{"compound": "Sc4Sb2PTe", "space_group": "P4/mmm, no. 123", "method": "mBEEF", "DOS within ~0.2 eV of EF [states/eV per atom]": 0.267}
{"compound": "HfIrIn5", "space_group": "P4/mmm, no. 123", "method": "WC", "DOS within ~0.2 eV of EF [states/eV per atom]": 0.452}
{"compound": "CaCoNiSi2", "space_group": "P4_2/mmc, no. 131", "method": "HSE06", "DOS within ~0.2 eV of EF [states/eV per atom]": 0.530}
{"compound": "Y4SSe5", "space_group": "C2/m, no. 12", "system": "constrained to the Sc4SSe5 lattice", "method": "EV93", "DOS within ~0.2 eV of EF [states/eV per atom]": 0.118}
{"compound": "Gd2C", "space_group": "R-3m, no. 166", "system": "uniaxial ε_[0001] = -3%, ε⊥ = 0", "method": "PBEsol+U", "DOS within ~0.2 eV of EF [states/eV per atom]": 0.559, "average band velocity magnitude at EF [10⁵ m/s]": 3.229, "spin polarization P close to the Fermi level [%]": -12.14, "maximum site-projected spin moment [Bohr magnetons]": 7.071}
{"compound": "Zr6CrSb2", "space_group": "P-62m", "system": "-1.5% uniaxial strain along [1-100], other dimensions held", "method": "MVS", "DOS within ~0.2 eV of EF [states/eV per atom]": 0.847}
{"compound": "Ta4Mn", "space_group": "I4/m, no. 87", "method": "OFR2", "DOS within ~0.2 eV of EF [states/eV per atom]": 0.838}
{"compound": "CaVIrGe2", "space_group": "I-4m2, no. 119", "method": "r2SCAN", "DOS within ~0.2 eV of EF [states/eV per atom]": 0.607, "spin polarization P close to the Fermi level [%]": 40.67, "maximum site-projected spin moment [Bohr magnetons]": 1.531}